Simulation summary

PBEsol run on orthorhombic Ge₇Sn₂Si (space group Imm2) finished: density of states within about 0.4 eV of the Fermi energy = 0.058 states/eV per atom, alloy formation enthalpy from the Cm parent compounds Ge₇Si₃ and Ge₇Sn₃ = 15.64 meV atom⁻¹
PBEsol run on trigonal HfSeTe (space group P3m1), As-for-Se substitution, substitution level 1/9 finished: density of states within about 0.4 eV of the Fermi energy = 0.221 states/eV per atom
PBEsol run on hexagonal HfZr (space group P6̄m2), Ta-for-Hf substitution, substitution level 1/18 finished: density of states within about 0.4 eV of the Fermi energy = 1.014 states/eV per atom
LDA run on HfTaCN (space group R3m), neutral Hf-on-Ta antisite, 28-atom cell finished: density of states within about 0.4 eV of the Fermi energy = 0.274 states/eV per atom
LDA run on hexagonal MoCu₂Rh (space group P6̄m2), Mn-for-Mo substitution, doped with 11.1% manganese finished: density of states within about 0.4 eV of the Fermi energy = 0.862 states/eV per atom, spin polarization near the Fermi level = 0.71 %, total spin moment m_s of the cell = 2.211 μ_B, max. atomic spin moment m_s = 1.806 μ_B
PBE run on LaIn3 (space group Pm-3m) finished: density of states within about 0.4 eV of the Fermi energy = 0.458 states/eV per atom
LDA run on Ti3Mo3Ga4 (space group Amm2) finished: density of states within about 0.4 eV of the Fermi energy = 0.509 states/eV per atom
PBE run on InBP2 (space group R3m), Pb substituting for In, 1 in 7 finished: density of states within about 0.4 eV of the Fermi energy = 0.170 states/eV per atom